TlWCl6 (space group P42/mmc); r2SCAN+U+rVV10; ρ$_{calc}$: 4.33 g/cm3; signed distance to the hull of all other phases (positive above): 26 meV/atom
Mg$_5$NiZnSi$_3$ (space group P3m1), no spin; r²SCAN; ρ$_{calc}$: 2.94 g/cm3; cohesive energy per atom: 2.94 eV atom⁻¹; density of states at the Fermi level: 0.164 per eV per atom
ScOs$_2$Sb (space group Fm-3m); r2SCAN+rVV10; ρ$_{calc}$: 14.14 g/cm3; signed distance to the hull of all other phases (positive above): 346 meV/atom; cohesive energy per atom: 6.27 eV atom⁻¹; density of states at the Fermi level: 0.01 per eV per atom
Sr(OH)Cl (space group P63mc); r2SCAN+rVV10; ρ$_{calc}$: 3.23 g/cm3; signed distance to the hull of all other phases (positive above): 35 meV/atom; cohesive energy per atom: 4.47 eV atom⁻¹
TlAlAs$_2$O$_6$ (space group R3); r2SCAN+rVV10; ρ$_{calc}$: 5.49 g/cm3; signed distance to the hull of all other phases (positive above): 79 meV/atom; cohesive energy per atom: 4.67 eV atom⁻¹
AgBa$_2$TeO$_6$ (space group I4/m); PBE; ρ$_{calc}$: 6.57 g/cm3; signed distance to the hull of all other phases (positive above): 23 meV/atom; cohesive energy per atom: 4.40 eV atom⁻¹; density of states at the Fermi level: 0.20 per eV per atom
ThNiAs$_2$ (space group P4/nmm); r²SCAN; ρ$_{calc}$: 9.37 g/cm3; signed distance to the hull of all other phases (positive above): 52 meV/atom; cohesive energy per atom: 5.07 eV atom⁻¹; density of states at the Fermi level: 0.85 per eV per atom
La$_3$Bi$_2$Sb (space group P-3m1); r²SCAN; ρ$_{calc}$: 7.27 g/cm3; signed distance to the hull of all other phases (positive above): 0 meV/atom; cohesive energy per atom: 4.54 eV atom⁻¹; density of states at the Fermi level: 0.067 per eV per atom
LiSrAs (space group P6$_3$/mmc); r2SCAN+rVV10; ρ$_{calc}$: 4.00 g/cm3; signed distance to the hull of all other phases (positive above): -68 meV/atom; cohesive energy per atom: 3.42 eV atom⁻¹
FeMo$_2$O$_7$ (space group P2$_1$/c); r2SCAN+U; ρ$_{calc}$: 3.19 g/cm3
Na$_3$Cr$_4$O$_8$ (space group R-3m); r²SCAN; ρ$_{calc}$: 4.33 g/cm3; signed distance to the hull of all other phases (positive above): 73 meV/atom; cohesive energy per atom: 4.87 eV atom⁻¹; density of states at the Fermi level: 0.36 per eV per atom
CrNiB (space group Cmcm); r²SCAN; ρ$_{calc}$: 7.20 g/cm3; signed distance to the hull of all other phases (positive above): 69 meV/atom; cohesive energy per atom: 5.00 eV atom⁻¹; density of states at the Fermi level: 0.37 per eV per atom